Simulation summary

Co substituting for Mo at the coincidence interface of tetragonal MoSi₂(110) with Ti-terminated TiN(111), one solute atom per 0.71 nm², matched at 4:9 surface cells, rotated by 0.1°, TiN strained by 0.9% and 0.6%
functional: RPBE
remark: not checked against measurements; an idealized interface, with no sites tried inside the TiN
minimum segregation energy over all sites, relative to a substitutional site in bulk MoSi₂ (negative if bound): -1.78 eV

Ti substituting for Si at the (114)[1-10] symmetric tilt grain boundary in C11b MoSi2, substituting for Si 2.6 Å from the boundary plane, one solute atom per 0.81 nm²
functional: r²SCAN
remark: not checked against measurements
solute segregation energy, referenced to a substitutional site in bulk MoSi₂ (negative values favour segregation): -0.42 eV

Al atom replacing Si at the coincident-lattice interface between tetragonal MoSi₂(110) and the (0001) face of Ti, one solute atom per 0.71 nm², matched at 4:9 surface cells, rotated by 0.1°, Ti strained by 2.8% and 2.5%
functional: PBEsol
remark: not checked against measurements; an idealized interface, with no sites tried inside the Ti; a lower structure may exist
minimum segregation energy over all sites, relative to a substitutional site in bulk MoSi₂ (negative if bound): 0.24 eV

Mn substituting for Mo at the coincidence interface of tetragonal MoSi₂(110) with Si-terminated 3C-SiC(111), substituting for Mo 1.2 Å from the interface plane, one solute atom per 0.71 nm², matched at 4:9 surface cells, rotated by 0.1°, SiC strained by -2% and -2.3%
functional: r²SCAN
remark: not checked against measurements; an idealized interface, with no sites tried inside the SiC
solute segregation energy, referenced to a substitutional site in bulk MoSi₂ (negative values favour segregation): -0.82 eV

substitutional Mn on Mo sites at the MoSi₂(110)/TaN(0001) interface (tetragonal MoSi₂, Ta-terminated WC-type TaN), one solute atom per 0.71 nm², matched at 4:9 surface cells, rotated by 0.1°, TaN strained by 2.8% and 2.5%
functional: PBEsol
remark: not checked against measurements; an idealized interface, with no sites tried inside the TaN
minimum segregation energy over all sites, relative to a substitutional site in bulk MoSi₂ (negative if bound): -0.82 eV

Sb_Si at the coincidence interface of tetragonal MoSi₂(110) with wurtzite AlN(0001̄) terminated by N, one solute atom per 0.71 nm², matched at 4:9 surface cells, rotated by 0.1°, AlN strained by -2.8% and -3.1%
functional: r²SCAN
remark: not checked against measurements; an idealized interface, with no sites tried inside the AlN
minimum segregation energy over all sites, relative to a substitutional site in bulk MoSi₂ (negative if bound): -1.16 eV